- BN (F-43m, no. 216): DFT-r2SCAN shortest B–N distance around B (×4) 1.56 Å, spring constant along the B–N axis for each of the 4 nearest N atoms 9.3 eV/Å²
- w-AlN, B atom occupying an Al lattice site, charge state q = 0: DFT-r2SCAN d_NN(B–N) 1.66 Å, B–N stretching force constant for the nearest N atom 2.0 eV/Å², B–N distance (2nd to 4th nearest N atoms) 1.68 Å, B–N stretching force constant for the 2nd to 4th nearest N atoms 0.6 eV/Å²
- β-Si3N4, B interstitial, in the q = +1 charge state: DFT-PBEsol (remark: its small supercell probably lowers the symmetry) d_NN(B–N) 1.46 Å, B–N stretching force constant for the nearest N atom 19.3 eV/Å², interatomic distance r(B–N) to the 2nd through 3rd closest N atoms 1.55 Å, radial force constant k_r between B and each of the 2nd to 3rd closest neighbouring N atoms 9.0 eV/Å², d_NN(B–Si) 2.33 Å, B–Si stretching force constant for the nearest Si atom 6.0 eV/Å²
- hexagonal GaN, B atom occupying a N lattice site, q = +4, B displaced from the lattice site on relaxation, similar to a vacancy–interstitial complex: DFT-r2SCAN B–N distance for the 3 nearest N atoms among the neighbors of B and of its initial site 1.49 Å, B–Ga distance for the 3 nearest Ga atoms among the neighbors of B and of its initial site 2.27 Å, interatomic distance between B and the 4th through 5th closest of the gallium atoms adjacent to it or to its unrelaxed position 2.66 Å, boron–gallium separation for the 6th closest Ga in the combined coordination environment of B and its unrelaxed site 4.15 Å, boron–gallium separation for the 7th closest Ga in the combined coordination environment of B and its unrelaxed site 4.92 Å